According to HSE06, AgCSO3F3 (R-3) (carriers: electrons) (remark: or more) has an electron mass in HSE06, in the heaviest direction of 50 mₑ.
According to HSE06, Ba$_{8}$Ti$_{3}$Nb$_{4}$O$_{24}$ (P3m1) (remark: or more) has an electron mass in HSE06, in the heaviest direction of 50 mₑ.
At the HSE06 level, Pr3NbO7 (Cmcm) (remark: or more, without spin-orbit coupling) shows an electron mass in HSE06, in the heaviest direction of 50 mₑ.